Crystal, System, Method, Remark, Passivation reaction energy (negative if exothermic) exchanging atoms with Si and tetragonal In (Fermi level at mid-gap of InAs) [eV]
In dangling bond (backed by two As and one O) with Si in place of the In near the interface of HfO2 on In-terminated InAs(001), "0.2 Å into the InAs from interface 1, its upper cation-terminated (001) face against HfO₂", DFT (r2SCAN), one site in one model; not checked against measurements, 0.14